Formula & Symmetry & Case & Functional & Remark & Electron effective mass [electron masses] \\
\hline
GeCSi₄ & C222₁ & - & r²SCAN & - & 0.29 \\
InGa₃AlAs₅ & Imm2 & - & GGA-PBEsol & - & 0.03 \\
Cs4Sb3AsP2 & Cm & - & GGA-PBE & - & 0.65 \\
K2O6BrCl & R3m & - & GGA-PBEsol & - & 0.98 \\
AlGa₃SbAs₃ & R3m & - & GGA-PBEsol & doubtful: the gap is so narrow that the bands may be inverted & 0.03 \\
SnGeS₄ & P2/m & - & r2SCAN+D3(BJ) & - & 0.50 \\
Al₆NP₂As₃ & Cm & - & LDA & - & 0.18 \\
Sn₃Ge₅S₄Se₄ & Pm & 2D sheet, 2 ML & r2SCAN+rVV10 & - & 0.32 \\
WS₂ & P6₃/mmc & 2D sheet, layer number N = 1 & MS2 & - & 0.32 \\
Ba₂SrCaTi₄O₁₂ & Imm2 & - & GGA-PBE & - & 0.62 \\
Sn2SSe3 & P21/m & sheet, 3 layers & r2SCAN+D3(BJ) & doubtful & 0.40 \\
Li₄Sn₃GeN₄O₄ & P1 & - & PBE+D3 & - & 0.32 \\